Calculated properties

CoPt3 (R-3m), (11-20) surface, 13.6 Å film; PBEsol; N(E) within ~0.2 eV of EF: 1.234 states/eV per atom; degree of spin polarisation around EF: -18.83 %; largest atomic spin magnetic moment: 2.135 Bohr magnetons